Simulation summary

r2SCAN+D3(BJ) predicts that triclinic C₉H₁₁ClN₂O [P-1, triclinic] (at 2 gigapascals) (remark: doubtful) has an electron band mass of 4.89 m_0.
DFT-PBEsol predicts that ScSeF [C2/m] has an electron band mass of 0.89 m_0.